First-principles data

amorphous In-Ga-Zn oxide (In:Ga:Zn = 2:1:2), In atom (bonded to 5 O; 3.78 Å from the defect) at interstitial H (charge +1; as a hydroxyl; nearest metals In at 2.5 Å, In at 2.7 Å, In at 2.8 Å, Zn at 2.8 Å and In at 2.9 Å) / HSE06 on r2SCAN geometries (remark: such values missed their lab check, which had only other elements; a learned potential made the glass; includes a lasting rearrangement of the glass; the sign means little, as η is near 1) / QCC C_Q for In-115 240 MHz
zinc monoxide, complex formed by Zn-site Al and a Zn vacancy defect, charge 0, spin 1/2, about C1 symmetry, nucleus: Zn with 4 O at 1.93 to 2.00 Å, 2.0 Å from the atom with the most spin / DFT-HSE06 / eQV_zz/h (⁶⁷Zn) 17.8 MHz / EFG asymmetry parameter η 0.44 / integrated spin magnetization in the atom's Voronoi volume 0.004 electrons / s-projected spin magnetization within the atom's PAW sphere -0.005 electrons / p contribution to the site's PAW-sphere spin magnetisation -0.007 electrons / d-projected spin magnetization within the atom's PAW sphere 0.015 electrons
electron-induced dipolar dissociation of gaseous CH₂FBr into Br⁻ and CH₂F⁺ / ωB97M-V//ωB97X-D3(BJ) (remark: not checked against measurements) / 0 K thermochemical threshold energy 8.60 eV
O-deficient, Gd-doped monoclinic ZrO₂ (P21/c), 6.25% of cation sites holding Gd and 1.56% of O sites empty for charge neutrality, clamped to the polar phase's (001) plane at +2% biaxial strain, in its own lowest orientation, one quasi-random Zr30Gd2O63 cell / HSE06 on r2SCAN+rVV10 geometries (remark: not checked against measurements) / energy referenced to the polar Pca21 film -88.1 meV per formula unit
a-HfO₂ with an OH site density of 6.7 sites/nm², reaction pyrrole → NC4H4* + H* (by N-H scission), 1.19 nm² cell, gas at 10 Pa / transition-state theory on rev-vdW-DF2//r2SCAN+rVV10 (remark: this method missed its lab check on sticking probabilities; a higher saddle may lie on the way; an approximate top, which may be no true saddle; one patch of a glass that a learned potential made; with estimated vibrations) / common logarithm of the forward reaction rate coefficient (per second, from the adsorbed state) at 250 °C 7.0
gallium(III) antimonide (F4̄3m, no. 216), Sn substituting for Sb at the (110) antiphase boundary, charge -1 / r2SCAN (VASP) (remark: not checked against measurements) / segregation energy at the site closest to the fault plane (negative = bound) -0.219 eV
isolated Ar⁰–Sn⁰ atom pair, lowest electronic state found, spin-unrestricted / scalar-relativistic r2SCAN / excess of α over β electrons at an interatomic distance of 0.25 Å 0.00 / excess of α over β electrons at an interatomic distance of 0.3 Å 0.00 / excess of α over β electrons at an interatomic distance of 0.35 Å 0.00 / excess of α over β electrons at an interatomic distance of 0.4 Å 0.00 / excess of α over β electrons at an interatomic distance of 0.45 Å 2 / excess of α over β electrons at an interatomic distance of 0.5 Å 4
ionizing electron–SiCl(OH) collision in the gas phase that yields the SiCl cation, a neutral OH fragment and 2 free electrons / ωB97M-V//ωB97X-D3(BJ) (remark: not checked against measurements) / 0 K thermochemical threshold energy 12.49 eV